Within hybrid DFT (HSE06), BaHgNiF6 [P-31c, trigonal] is found to have a calculated minimum direct energy gap of 4.25 eV and a calculated Eg^SOC of 4.17 eV.

Within DFT (r2SCAN), Hf2ZrAu6 [C2/m] is found to have a distance between nearest gold atoms of 2.87 Å, a minimum Hf–Au interatomic distance of 2.87 Å and a minimum Zr–Au interatomic distance of 2.87 Å.